niobium diphosphide (space group C2/m), +1.2% uniaxial strain along [010]
functional: PET-OMat-S (machine-learned potential)
minimum optical phonon frequency ω_min at the Γ point (imaginary modes negative): 154.6 1/cm

Mn2OSe (space group I-42d)
functional: GGA-PBEsol
remark: not the ground state
minimum optical phonon frequency ω_min at the Γ point (imaginary modes negative): 66.45 1/cm

elemental silicon-III, +1.5% uniaxial strain along [001]
functional: GFN1-xTB (tight binding)
minimum optical phonon frequency ω_min at the Γ point (imaginary modes negative): 140.6 1/cm

Heusler Co2FeSn
functional: GGA-PBEsol
minimum optical phonon frequency ω_min at the Γ point (imaginary modes negative): 177.8 1/cm